Computed values

- cubic MnCo in Pm$\bar{3}$m, under biaxial strain of +2.4% in the (110) plane: MEAM (force field) lowest optical phonon at the zone centre (negative if imaginary) 197.0 cm⁻¹
- orthorhombic HOF in P2$_{1}$2$_{1}$2$_{1}$: HSE06+D3 lowest optical phonon at the zone centre (negative if imaginary) 63.64 cm⁻¹
- InGaPSb in Pmm2: PET-OMat-S (machine-learned potential) lowest optical phonon at the zone centre (negative if imaginary) 32.95 cm⁻¹
- hexagonal LuTiAl$_{6}$ in P$\bar{6}$m2: PET-OMat-S (machine-learned potential) lowest optical phonon at the zone centre (negative if imaginary) 132.1 cm⁻¹
- 2H-WS$_{2}$: GFN1-xTB (tight binding) (remark: doubtful: it relaxed to a cell whose proportions differ from the given one's by over 8%) lowest optical phonon at the zone centre (negative if imaginary) 23.51 cm⁻¹
- Fe2Co3Ge in P-3m1, -2% uniaxial strain along [0001]: DFT-PBEsol lowest optical phonon at the zone centre (negative if imaginary) 157.0 cm⁻¹
- HfGe2SiO8 in I-4m2: DFT (r2SCAN) lowest optical phonon at the zone centre (negative if imaginary) 74.50 cm⁻¹
- orthorhombic Ti$_{4}$PdAu in Cmmm: PET-OMat-S (machine-learned potential) lowest optical phonon at the zone centre (negative if imaginary) 47.27 cm⁻¹
- trigonal CsNaZn$_{2}$Sb$_{2}$ in P$\bar{3}$m1: DFT-PBEsol lowest optical phonon at the zone centre (negative if imaginary) 41.94 cm⁻¹
- orthorhombic Al$_{3}$Ga$_{2}$PAs$_{4}$ in Imm2, under 1 GPa pressure: DFT-PBEsol lowest optical phonon at the zone centre (negative if imaginary) 64.95 cm⁻¹
- LaFBrI in R3m: vdW-DF-C09 lowest optical phonon at the zone centre (negative if imaginary) 81.65 cm⁻¹
- tetragonal Pt$_{4}$NbV$_{3}$ in I4/mmm, keeping the Co$_{4}$NbV$_{3}$ lattice: SevenNet-0 (machine-learned potential) lowest optical phonon at the zone centre (negative if imaginary) -99.23 cm⁻¹
- tetragonal ScZrGa in I4mm, keeping the ScZrAl lattice: DFT-PBEsol lowest optical phonon at the zone centre (negative if imaginary) 142.8 cm⁻¹
- rhombohedral ZnTlAsSe in R3m: PET-OMat-S (machine-learned potential) lowest optical phonon at the zone centre (negative if imaginary) 35.49 cm⁻¹
- tetragonal MgIn$_{2}$SnAs$_{4}$ in I$\bar{4}$2m, under 2 GPa pressure: DFT-PBEsol lowest optical phonon at the zone centre (negative if imaginary) 46.97 cm⁻¹
- Pd4Au4Ge in I4/mmm: PET-OMat-S (machine-learned potential) lowest optical phonon at the zone centre (negative if imaginary) 61.79 cm⁻¹
- rhombohedral InGa$_{2}$BAs$_{4}$ in R3m, under biaxial strain of -1.6% in the (0001) plane: PET-MAD-S 1.6 (machine-learned potential) lowest optical phonon at the zone centre (negative if imaginary) 43.07 cm⁻¹
- Sc2VAlN in P4/mmm: DFT-PBEsol lowest optical phonon at the zone centre (negative if imaginary) 165.0 cm⁻¹
- tetragonal La$_{3}$RuZn$_{2}$ in P4/mmm, under biaxial strain of -0.8% in the (001) plane: DFT (r2SCAN) lowest optical phonon at the zone centre (negative if imaginary) 41.87 cm⁻¹
- orthorhombic K$_{2}$Na$_{2}$MgZn$_{3}$P$_{4}$ in Fmm2, +3% [100] uniaxial strain, lateral dimensions fixed: MACE-MPA-0 (machine-learned potential) lowest optical phonon at the zone centre (negative if imaginary) 80.32 cm⁻¹
- rhombohedral Au$_{2}$In$_{2}$SnSb in R3m: SevenNet-l3i5 (machine-learned potential) lowest optical phonon at the zone centre (negative if imaginary) 23.02 cm⁻¹
- Ta2Ti2CN3 in Pm: MACE-MPA-0 (machine-learned potential) lowest optical phonon at the zone centre (negative if imaginary) 110.4 cm⁻¹
- tetragonal CdZn$_{5}$Te$_{6}$ in P$\bar{4}$m2: DFT (r2SCAN) lowest optical phonon at the zone centre (negative if imaginary) 32.52 cm⁻¹, mean lattice thermal conductivity at 300 K 7.806 W/(m K), lattice thermal conductivity across the c axis at 300 K 8.867 W/(m K), lattice thermal conductivity along the c axis at 300 K 5.684 W/(m K), mean lattice thermal conductivity at 300 K with a single isotope of each element 8.019 W/(m K)
- trigonal W$_{3}$MoS$_{4}$Te$_{4}$ in P3m1, under biaxial strain of -3% in the (0001) plane: r2SCAN+D3(BJ) lowest optical phonon at the zone centre (negative if imaginary) 16.28 cm⁻¹
- antiperovskite Ti$_{3}$AlC: PET-MAD-S 1.6 (machine-learned potential) lowest optical phonon at the zone centre (negative if imaginary) 243.1 cm⁻¹
- RbSiH2 in C2, +2% biaxial strain in the (100) plane, other dimensions held: DFT-PBEsol lowest optical phonon at the zone centre (negative if imaginary) 53.39 cm⁻¹, mean electronic relative permittivity 3.475, long-wavelength refractive index (mean over directions) 1.864
- rhombohedral GaAl$_{4}$AsSb$_{4}$ in R3m, (0001) in-plane biaxial strain of +3%, no out-of-plane cell relaxation: DFT-PBEsol lowest optical phonon at the zone centre (negative if imaginary) 37.29 cm⁻¹
- AgZnInS3 in Cm: DFT-PBEsol lowest optical phonon at the zone centre (negative if imaginary) 39.76 cm⁻¹
- hexagonal MoRu$_{3}$ in P6$_{3}$/mmc: DFT (r2SCAN) lowest optical phonon at the zone centre (negative if imaginary) 118.7 cm⁻¹
- PtTe5 in P2/m, +3.38% shear strain between [010] and [100]: hybrid DFT (HSE06) lowest optical phonon at the zone centre (negative if imaginary) 23.86 cm⁻¹
- LuCuO2 in R-3m, +2% biaxial strain in the (10-10) plane, other dimensions held: DFT-PBEsol lowest optical phonon at the zone centre (negative if imaginary) 108.5 cm⁻¹
- Nb2Pt in I4/mcm, +1.6% biaxial strain in the (001) plane, other dimensions held: hybrid DFT (HSE06) lowest optical phonon at the zone centre (negative if imaginary) 93.52 cm⁻¹